Simulation summary

Formula; Case; Method; Remark; Si 2p3/2 binding energy (referenced to the vacuum level of the adsorbate-free surface, calibrated to one measured line) [eV]; Si 2p3/2 binding energy shift relative to the substrate peak [eV]
bare Si(100) p(2×2) surface with tilted dimers; "surface Si atom (bonded to 3 Si, and to Hf of the adsorbate; 0.3 Å below the adsorbate-free surface's top heavy atom) beside the adsorbed product of the step HfCp(NMe2)3 → Hf(C5H5)(NMe2)2* + NMe2*, coverage 0.85 per nm²"; PBEsol ΔSCF on r2SCAN+rVV10 geometries; "its lab check passed, but had no case like this; the product may have lower forms"; 104.11; -0.23